Calculated properties

formula & space group & theory & result \\
\hline
Li3Pm2TmSe6 & C2/m & r²SCAN & d_NN(Li–Se) 2.80 Å; d_NN(Tm–Se) 2.83 Å; d_NN(Pm–Se) 2.92 Å \\
ScCr₂C₂ & #70 & r²SCAN & d_NN(Cr–C) 1.91 Å; d_NN(Sc–C) 2.34 Å \\
LiSO₃Br & #12 & r2SCAN+rVV10 & d_NN(S–O) 1.44 Å; d_NN(Li–O) 1.90 Å; d_NN(S–Br) 2.22 Å \\
Na₄Ca₂SiAs₄ & #9 & r2SCAN+rVV10 & d_NN(Si–As) 2.35 Å; d_NN(Na–As) 2.85 Å; d_NN(Ca–As) 2.97 Å \\
LiBaBiS₃ & #11 & r2SCAN+rVV10 & d_NN(Li–S) 2.41 Å; d_NN(Bi–S) 2.77 Å; d_NN(Ba–S) 3.17 Å \\
BaBe₂SnCl₈ & #148 & r2SCAN+rVV10 & d_NN(Be–Cl) 2.00 Å; d_NN(Sn–Cl) 2.85 Å; d_NN(Ba–Cl) 3.32 Å \\
BaScSe₃ & #12 & r2SCAN+rVV10 & nearest-neighbour spacing d(Se–Se) 2.43 Å; d_NN(Sc–Se) 2.53 Å; d_NN(Ba–Se) 3.17 Å \\
La₂IrSi₂ & #12 & r²SCAN & nearest-neighbour spacing d(Si–Si) 2.40 Å; d_NN(Ir–Si) 2.45 Å; d_NN(La–Ir) 3.00 Å; d_NN(La–Si) 3.05 Å \\
InPuCl₅ & #1 & r2SCAN+U & d_NN(In–Cl) 2.43 Å; d_NN(Pu–Cl) 2.69 Å \\
Hf₂BiP & #160 & r²SCAN & d_NN(Hf–P) 2.55 Å; d_NN(Hf–Bi) 3.00 Å \\
NaZnSiO₃(OH) & #19 & r²SCAN & d_NN(H–O) 1.01 Å; d_NN(Si–O) 1.62 Å; d_NN(Zn–O) 1.93 Å; d_NN(Na–O) 2.41 Å \\
BaAuAl₆ & #123 & r²SCAN & d_NN(Au–Al) 2.65 Å; nearest-neighbour spacing d(Al–Al) 2.66 Å; d_NN(Ba–Al) 3.42 Å \\
La₄CuZnRh₂O₁₂ & #2 & r²SCAN & d_NN(Rh–O) 1.99 Å; d_NN(Cu–O) 2.03 Å; d_NN(Zn–O) 2.04 Å; d_NN(La–O) 2.39 Å \\
CaCdSbI & #166 & r2SCAN+rVV10 & d_NN(Cd–Sb) 2.86 Å; d_NN(Ca–I) 3.15 Å \\
Ti₃Au₂In & #123 & r²SCAN & d_NN(Ti–Au) 2.84 Å; nearest-neighbour spacing d(In–In) 2.94 Å \\
Ni2Se3O8 & C2/c & r2SCAN+U & d_NN(Se–O) 1.67 Å; d_NN(Ni–O) 2.02 Å \\
Zr₂CoRhBi₂ & #6 & r²SCAN & d_NN(Zr–Co) 2.65 Å; d_NN(Co–Bi) 2.67 Å; d_NN(Zr–Rh) 2.73 Å; d_NN(Rh–Bi) 2.75 Å \\
Sr₄RhSb & #15 & r²SCAN & d_NN(Sr–Rh) 3.05 Å; d_NN(Sr–Sb) 3.42 Å \\
Ag₃SbSe₃ & #14 & r²SCAN & d_NN(Ag–Se) 2.56 Å; d_NN(Sb–Se) 2.59 Å \\
Na₄BiSb₃Te₈ & #166 & r2SCAN+rVV10 & d_NN(Sb–Te) 3.08 Å; d_NN(Bi–Te) 3.13 Å; d_NN(Na–Te) 3.19 Å \\
Sc8Sb3PTe4 & R-3m & r²SCAN & d_NN(Sc–P) 2.67 Å; d_NN(Sc–Sb) 2.86 Å; d_NN(Sc–Te) 2.97 Å \\
Li2CoMn3O8 & R-3m & r2SCAN+U & d_NN(Mn–O) 1.90 Å; d_NN(Li–O) 1.91 Å; d_NN(Co–O) 2.07 Å \\
FrK₃S₂ & #26 & r2SCAN+rVV10 & d_NN(K–S) 3.05 Å; d_NN(Fr–S) 3.46 Å \\
Ta3Nb4Au2 & C2/m & r²SCAN & d_NN(Ta–Nb) 2.78 Å; d_NN(Ta–Au) 2.86 Å \\